Calculated properties

Crystal	Space group	Functional	ρ [g cm⁻³]	ΔE vs. competing phases [meV/atom]	Crystal binding energy relative to isolated atoms [eV per atom]	Density of states at the Fermi energy [per eV per atom]
platinum boride (Pt2B)	P6_3/mmc	r2SCAN meta-GGA	17.36	91	6.04	0.60